Calculated properties

| Crystal | Space group | System | Functional | Remark | Result |
|---|---|---|---|---|---|
| one C atom on a suspended h-BN monolayer with an SW defect | - | where it lands from above, the relaxed defect's two sides differing and one being called the upper | r²SCAN+rVV10 | bonds of the sheet break open; the atom heals the defect | net magnetic moment 0.00 Bohr magnetons; largest absolute site moment pointing against the main moment, in its PAW sphere 0.18 Bohr magnetons; largest magnitude among the atomic moments, PAW sphere 0.32 Bohr magnetons |
| alpha-quartz SiO2 | P3221 | B on Si's site next to interstitial Cu, net spin 1 μB at charge -1 and 0 μB at charge -2, in a metastable form at charge -2 | DD-r²SCAN | one charge is never the lowest (negative U); such values missed their lab check | E(q = -1, R<sub>eq</sub> of q = -2) − E(q = -1, R<sub>eq</sub> of q = -1) 1.60 eV; Huang–Rhys factor in charge state -1, starting from the geometry of charge state -2 37; ħω_eff, charge state q = -1, along the -1/-2 configuration coordinate 36 meV; E(q = -2, R<sub>eq</sub> of q = -1) − E(q = -2, R<sub>eq</sub> of q = -2) 1.73 eV; Huang–Rhys factor in charge state -2, starting from the geometry of charge state -1 37; ħω_eff, charge state q = -2, along the -1/-2 configuration coordinate 40 meV |
| hydroxylated monoclinic HfO2(-111), with 2.3 terminal OH and 2.3 bridging OH per nm² | - | reaction O-H* + Ta(NMe2)5 → O-Ta(NMe2)4* + HNMe2 (first ligand exchange), 1.31 nm² cell | r²SCAN+rVV10 | this method missed its lab check on barriers; a barrierless path may exist; the path ends above the lowest product, and the step's own rise may be far lower | overall energy barrier including desorption (largest rise from any state to a later one) 0.88 eV |
| initially bare β-Si3N4(10-10), after adsorbing 1.5 HBr per nm² | - | 1.32 nm² cell | rev-vdW-DF2//r²SCAN+rVV10 | a rebuilt layer, which a real surface needn't reach | ΔE<sub>vac</sub> vs. the unmodified surface (referenced to the potential deep in the slab) -0.45 eV |